DFT results

We ran hybrid DFT (HSE06) on a C dangling bond (backed by three Si) near the interface of SiO2 on 4H-SiC(1-100) (1.4 Å into the 4H-SiC from interface 2) (remark: one site in one model; one charge is only metastable; this method failed its lab check) and found that its transition level above valence band of 4H-SiC (+1/0) is -0.20 eV, its transition level below conduction band of 4H-SiC (+1/0) is 3.33 eV, its transition level above valence band of amorphous SiO2 (+1/0) is 2.30 eV and its transition level below conduction band of amorphous SiO2 (+1/0) is 5.17 eV.